[PBE] Σ7(213̄0) grain boundary of ruthenium doped with two boron atoms: boundary energy = -0.379 J/m², embrittling potency = -0.353 eV per solute, boundary expansion = 0.424 Å